First-principles data

* Zr3SSe5 (space group P31m), sheet, 2 layers: rev-vdW-DF2 electron affinity 5.43 eV
* lapieite (CuNiSbS3), (0 1 0) slab, 3.7 Å thick film: r2SCAN+SOC electron affinity 5.12 eV
* PbTi2O5(1 0 0) surface (space group Pmmn), 9.3 Å thick film: WC electron affinity 2.68 eV
* AgZnInSe3(0 1 0) surface (space group Cm), 6.2 Å thick film: optB88-vdW electron affinity 4.55 eV
* gallium monotelluride (space group R-3m), freestanding sheet, 1-layer: HSE06+D3 electron affinity 3.52 eV
* Na3AuO2 (space group P42/mnm), (100) surface, 4.8 Å film: SOGGA electron affinity 1.46 eV
* HgGeSe(1 1 0) surface (space group Pmn21), 6.6 Å thick film: HSE12 electron affinity 3.94 eV
* ordered Cd0.8Zn0.2S0.8Te0.2(1 0 0) surface (space group I-4m2), 6.2 Å thick film: HSE06 electron affinity 3.69 eV
* AgP3O8(1 1 0) surface (space group C2/m), 8.2 Å thick film: r2SCAN electron affinity 2.82 eV
* Cd3S2Te(11-20) surface (space group P3m1), 4.3 Å thick film: PBEsol electron affinity 3.67 eV
* ordered K0.5Na0.5TlO(0 1 0) surface (space group Cm), 3.5 Å thick film: HISS electron affinity 1.26 eV
* Fr3OI(10-10) surface (space group P63/mmc), 14.1 Å thick film: TM electron affinity 1.80 eV